orthorhombic ZnAsTe (space group Pmn21, No. 31) | r2SCAN meta-GGA | enthalpy of formation -0.1 eV atom⁻¹
NbAu2 (space group I4/mmm) | DFT (PBEsol) | elastic-constant Debye temperature T_D 238.6 K
tetragonal Hf3Se2 (space group I4/mmm, No. 139), under uniaxial strain of +1.5% in the [110] direction, other dimensions fixed | rVV10 | softest optical mode frequency at q = 0 (negative if unstable) 67.24 1/cm
orthorhombic Co3Al2Ge (space group Cmmm, No. 65) | DFT (PBEsol) | v_L (polycrystal) 6.638 km s⁻¹ | aggregate shear-wave velocity V_S 3.623 km s⁻¹ | elastic-constant Debye temperature T_D 534.6 K